Computed values

At the DFT-r2SCAN level, orthorhombic TaMnIrPt in Pmmm shows a V<sub>zz</sub>(Pt) of 4.88 ×10²¹ V/m² and an asymmetry parameter η of the Pt EFG tensor of 0.90. At the r²SCAN+rVV10 level, BaLaAuS3 in Pnma shows a V<sub>zz</sub>(Au) of -12.6 ×10²¹ V/m², an asymmetry parameter η of the Au EFG tensor of 0.72, a magnitude of the Au quadrupole coupling constant of 166 MHz and a highest ν<sub>NQR</sub>(Au) of 90.0 MHz. At the DFT-r2SCAN level, tetragonal BaScPt<sub>2</sub>Zn in I-4m2 shows a V<sub>zz</sub>(Pt) of 24.7 ×10²¹ V/m² and an asymmetry parameter η of the Pt EFG tensor of 0.86. According to DFT-r2SCAN, Sc2IrCu in P4/mmm has a V<sub>zz</sub>(Ir) of -6.22 ×10²¹ V/m² and an asymmetry parameter η of the Ir EFG tensor of 0.00. According to DFT-r2SCAN, tetragonal Li<sub>2</sub>MgPaS<sub>4</sub> in I-4m2 has a V<sub>zz</sub>(Mg) of -0.80 ×10²¹ V/m², an asymmetry parameter η of the Mg EFG tensor of 0.00, a magnitude of the Mg quadrupole coupling constant of 3.84 MHz and a highest ν<sub>NQR</sub>(Mg) of 1.15 MHz. At the DFT-r2SCAN level, FePt12Cu3 in P4/mmm shows a V<sub>zz</sub>(Fe) of -0.03 ×10²¹ V/m². At the DFT-r2SCAN level, hexagonal BaIr<sub>2</sub>Al<sub>9</sub> in P6/mmm shows a V<sub>zz</sub>(Ir) of -10.1 ×10²¹ V/m² and an asymmetry parameter η of the Ir EFG tensor of 0.00. At the DFT-r2SCAN level, hexagonal FeRh<sub>6</sub>Pt in P-6m2 shows a V<sub>zz</sub>(Pt) of -0.70 ×10²¹ V/m² and an asymmetry parameter η of the Pt EFG tensor of 0.38.